Simulation summary

BaAs3 [C2/m] (+2% uniaxial strain along [001]) was studied in DFT (LDA), where its density of states within about 0.2 eV of the Fermi level equals 0.134 states/eV per atom.

Co5Pd2Ni5 [C2/m] was studied in DFT-PBEsol, where its density of states within about 0.4 eV of the Fermi level equals 1.157 states/eV per atom, its spin polarisation near the Fermi level equals -66.59 % and its largest spin moment on one atom equals 1.744 μB.

Within DFT-HSE06, rhombohedral ordered ScAs₀.₅Sb₀.₅ [R3̄m, #166] (remark: doubtful: it includes the strain energy of another functional's geometry) is found to have an energy relative to the P63/mmc structure of 12.44 meV/atom.

YSe [Fm-3m] (on the lattice of YPo) was studied in SOGGA11 (remark: without LO-TO splitting), where its top optical phonon equals 104 cm-1.